First-principles data

We ran WC on Ba2ZrSnO6 (Fm-3m) and found that its mixing enthalpy with respect to I4/mcm BaZrO₃ and I4/mcm BaSnO₃ is -33.00 meV per atom.